First-principles data

| formula | space group | functional | result |
|---|---|---|---|
| double perovskite ReNiSr₂O₆ | - | r²SCAN+U | imaginary part of the dielectric constant due to interband transitions at 0.5 eV 1.6; imaginary part of the dielectric constant due to interband transitions at 0.75 eV 0.32; imaginary part of the dielectric constant due to interband transitions at 1 eV 0.05; imaginary part of the dielectric constant due to interband transitions at 1.25 eV 0.00; imaginary part of the dielectric constant due to interband transitions at 1.5 eV 0.00; imaginary part of the dielectric constant due to interband transitions at 2 eV 0.01 |
| La2Al3Ge | P-6m2 | DFT-r2SCAN | Fermi-level density of states 0.42 per eV per atom |
| La2AuZn4Si3 | P-4m2 | DFT-r2SCAN | resistivity–mean free path product along the worst axis 125 ×10⁻¹⁶ Ω m² |
| trigonal Sn₃TiBa₄Si₁₂O₃₆ | P312, #149 | DFT-r2SCAN | average atomic basin volume of barium from Bader analysis 26.3 Å3; average atomic basin volume of titanium from Bader analysis 6.7 Å3; average atomic basin volume of tin from Bader analysis 9.4 Å3; average atomic basin volume of silicon from Bader analysis 2.8 Å3; average atomic basin volume of oxygen from Bader analysis 16.3 Å3 |
| monoclinic TeSe₂ | C2/m, #12 | r²SCAN+rVV10 | K_0 22 GPa |
| CsRbAgAs | P21/m | r²SCAN+rVV10 | ΔH_f -0.48 eV per atom |
| orthorhombic AlMnHf | Amm2, #38 | DFT-r2SCAN | Fermi-level density of states 0.61 per eV per atom |
| tetragonal Ir₅HfY₄ | P4/mmm, #123 | DFT-r2SCAN | Fermi-level density of states 0.36 per eV per atom |